Simulation summary

rev-vdW-DF2 predicts that CH2CCC adsorbed on Ru(0001) has a total net Bader charge summed over the adsorbate atoms of -0.91 e, an adsorption-induced work function shift Δφ for a surface area of 1.02 nm² per adsorbate of -0.24 eV and a harmonic ν_max of the adsorbate of 3055 1/cm.